rock salt scandium nitride; G₀W₀@r2SCAN; one-shot GW band gap: 1.09 eV; vs observed: band gap = 0.9 eV